NdNbO4 [C2/c]; HSE06 (remark: 4f levels left out); computed VBM–CBM gap: 5.34 eV